{"formula": "CoPt4Ni4", "sg": "I4/mmm", "xc": "MACE-MPA-0 (machine-learned potential)", "lowest optical phonon at the zone centre (negative if imaginary) [cm⁻¹]": 72.51}
{"formula": "HfNb2Ge", "case": "(001) film, about 8 Å thick (on the ordered crystal's own axes), with Ta for the outermost Nb", "xc": "DFT-HSE06", "density of states within about 0.2 eV of the Fermi level [states/eV per atom]": 0.675}
{"formula": "2H-ScCuO2", "case": "Mn_Cu, 1 in 8", "xc": "r2SCAN+rVV10", "net spin moment of the cell [μB]": 4, "largest spin moment on one atom [μB]": 3.550}
{"formula": "BaCaCdAsBi", "sg": "Cmc2_1", "xc": "DFT-PBEsol", "volume [Å³/atom]": 30.6}
{"formula": "EuCdSn", "sg": "P6_3mc", "case": "(10-10)-oriented surface, 16.9 Å film", "xc": "DFT-r2SCAN", "net magnetic moment [μB/atom]": 2.39}
{"formula": "TaSn4Se10", "sg": "P-3m1", "xc": "optB88-vdW", "remark": "doubtful: the cell's symmetry or starting geometry may have kept it from a lower structure", "density of states within about 0.4 eV of the Fermi level [states/eV per atom]": 0.202}
{"formula": "V4Pd", "sg": "Fmmm", "case": "(010) surface, 4.2 Å film", "xc": "DFT-r2SCAN", "work function [eV]": 4.70}
{"formula": "RhPt2Zn", "sg": "I4/mmm", "case": "(100) surface, 3.8 Å film", "xc": "DFT-r2SCAN", "calculated band gap [eV]": 0.00}